## adsorbate-free Ru (0001) facet, C atom (bonded to 3 H and C; one of 3 alike) of intact adsorbed tBuNH2, coverage 0.99 per nm²
PBEsol ΔSCF on r2SCAN+rVV10 geometries results
remark: not checked against measurements
core-level C 1s binding-energy shift (relative to C bonded to 3 H and C in gaseous tBuNH2, after adding the adsorbate-free surface's work function): -0.67 eV